Simulation summary

With r2SCAN-D4//ωB97X-D3(BJ), we obtain for the gas-phase dissociative ionization e⁻ + TMDSO → (CH3)2SiHOSi(CH3)2⁺ + H + 2 e⁻ (parent molecule: 1,1,3,3-tetramethyldisiloxane) (remark: not checked against measurements) a thermochemical onset at 0 K of 9.75 eV. Calculations on the electron-induced loss of a singly charged bromine cation from gas-phase MoO₂Br leaving neutral MoO₂ and 2 free electrons with ωB97M-V//ωB97X-D3(BJ) (remark: not checked against measurements) yield a thermochemical onset at 0 K of 15.53 eV. Calculations on the gas-phase dissociative electron attachment e⁻ + Al(EtCp)Me2 → AlMe2⁻ + EtCp with PBE0-D3(BJ)//ωB97X-D3(BJ) (remark: not checked against measurements) yield a thermochemical onset at 0 K of 2.49 eV. Calculations on the electron-induced loss of a singly charged chlorine cation from gas-phase IrHCl leaving neutral IrH and 2 free electrons with PBE0-D3(BJ)//ωB97X-D3(BJ) (remark: not checked against measurements) yield a thermochemical onset at 0 K of 16.35 eV. With PBE0-D3(BJ)//ωB97X-D3(BJ), we obtain for Cl⁻ formation from gaseous CoCl(CO) by electron-induced ion-pair dissociation, leaving Co(CO)⁺ (remark: not checked against measurements) a thermochemical onset at 0 K of 8.01 eV. With B2GP-PLYP-D3(BJ)//ωB97X-D3(BJ), we obtain for the gas-phase dissociative ionization e⁻ + Ru(dmbd)(CO)3 → Ru(dmbd)(CO)2⁺ + CO + 2 e⁻ (dmbd: 2,3-dimethylbutadiene) (remark: not checked against measurements) a thermochemical onset at 0 K of 9.06 eV. Calculations on the ionizing electron–SbH₂(SH) collision producing SbH₂ + SH⁺ + 2e in the gas phase with PBE0-D3(BJ)//ωB97X-D3(BJ) (remark: not checked against measurements) yield a thermochemical onset at 0 K of 12.88 eV. Calculations on the Si(CF₃)⁺ (rearranged) + H + 2e⁻ channel in the electron ionization of gas-phase SiH(CF₃) with CCSD(T)//ωB97X-D3(BJ) (remark: not checked against measurements) yield a thermochemical onset at 0 K of 9.85 eV.